Computed values

When Cs2Pb3HgBr8 (R3m) is calculated with r²SCAN+rVV10, the computed least direct gap is 2.79 eV and the computed band gap with spin-orbit coupling is 2.31 eV.
We ran hybrid DFT (HSE06) on huntite-type gadolinium iron borate and found that its computed least direct gap is 3.76 eV.
We ran r²SCAN+rVV10 on Pd(AsF6)Cl (P1, no. 1) and found that its computed least direct gap is 0.45 eV.
We ran hybrid DFT (HSE06) on C2H8CaO6P2 (C2/c, no. 15) and found that its computed least direct gap is 7.53 eV and its computed band gap with spin-orbit coupling is 7.36 eV.
When C6H12CaMnO12 (C2/c) is calculated with hybrid DFT (HSE06), the computed least direct gap is 4.54 eV.
We ran hybrid DFT (HSE06) on FrSnS3 (P-1, no. 2) and found that its computed least direct gap is 2.87 eV, its computed band gap with spin-orbit coupling is 2.75 eV and its computed least direct gap with spin-orbit coupling is 2.87 eV.
We ran hybrid DFT (HSE06) on LiCuZrSeS2 (Cmcm, no. 63) and found that its computed least direct gap is 0.92 eV and its computed band gap with spin-orbit coupling is 0.92 eV.
We ran hybrid DFT (HSE06) on Ag2Ni2RhO6 (C2/m) and found that its computed least direct gap is 0.64 eV.